DFT-LDA gives F substituting for O in LiNbO2 (P63/mmc) (1 in 16) a substitutional energy of 2.18 eV.

PET-OMAD-S (machine-learned potential) gives an isolated sheet of Zr3Se2S4 (remark: doubtful: the cell and its end members may not have kept one structure) a mixing energy relative to isostructural ZrSe2 and ZrS2 sheets of -1.738 meV atom⁻¹.

MACE-MPA-0 (machine-learned potential) predicts that FeCoSeTe (Pmm2, orthorhombic) (remark: doubtful: it includes the strain energy of another functional's geometry) has a formation energy per atom of -0.18 eV/atom.

SevenNet-0 (machine-learned potential) gives the (001) surface plane of MnCu5 (P2/m, monoclinic) (film 19.0 angstroms in thickness) a surface formation energy of 1.02 J/m².

PBE+D3(BJ) gives HfPt2Se2S3Te (Cm) a calculated VBM–CBM gap of 0.00 eV.

PBEsol+D3 gives Mg2CdZnO4 (P3m1, trigonal) (remark: doubtful: it includes the strain energy of another functional's geometry) a formation energy per atom of -2.00 eV/atom.

PET-OMat-S (machine-learned potential) predicts that PtAu (P4/mmm) has a formation energy per atom of 0.01 eV/atom.

DFT (PBEsol) gives a sheet of WVSeS3 an electronic DOS in a window of about ±0.4 eV centered on the Fermi energy of 0.478 states/eV per atom and a mixing energy relative to isostructural WVS4 and WVSe4 sheets of 0.444 meV atom⁻¹.